First-principles data

Crystal & Symmetry & System & Method & Remark & Result \\
\hline
ScZr$_{2}$ & Immm & - & r2SCAN & - & G-modulus 29 GPa; Young's modulus 78 GPa \\
Pd$_{3}$P$_{4}$S$_{2}$ & Pbca & - & r2SCAN+rVV10 & - & incompressibility 83 GPa \\
BeSnP2 & P-4m2 & - & r2SCAN & - & ΔE$_{f}$ -0.3 eV/atom \\
AgAlP$_{2}$S$_{6}$ & P2/c & - & HSE06+D3 & - & calculated E$_{g}$ 3.0 eV \\
Ca5Sm2Rh & R-3m & - & r2SCAN & - & mass density 3.18 g/cc; Fermi-level density of states 1.06 per eV per atom \\
Hf$_{3}$Be$_{4}$C$_{5}$ & R-3m & - & PBEsol & - & cell volume per atom 10 Å³ per atom \\
WMo$_{2}$O$_{6}$ & P-31m & carriers: both & HSE06 & without spin-orbit coupling & HSE06 minimum direct VB1–VB2 splitting near the VBM 0.36 eV \\
NaW$_{3}$Te$_{3}$ & C2/m & - & r2SCAN+rVV10 & - & unscreened plasma frequency along b 2.93 eV; unscreened plasma frequency along c 0.43 eV; ħω_p (max) 2.93 eV; maximum-to-median ratio of the three principal plasma frequencies 6.2 \\